Simulation summary

With rVV10, we obtain for a 2D sheet of monoclinic Bi$_2$Sb$_4$Se$_4$Te$_5$ [Cm, No. 8] (1 ML) a CBM effective mass of 0.10 m₀.
With HSE06, we obtain for orthorhombic K$_2$Sr$_2$STe$_2$ [Immm, No. 71] a CBM effective mass of 0.27 m₀.
Calculations on a 2D sheet of trigonal SiBiTe$_3$ [P$\bar{3}$1m, No. 162] (thickness of 2 layers) with r²SCAN+D3(BJ) (remark: doubtful) yield a CBM effective mass of 0.14 m₀.
Calculations on monoclinic RhTeBr [C2/m, No. 12] with r²SCAN+D3(BJ) (remark: doubtful) yield a CBM effective mass of 0.40 m₀.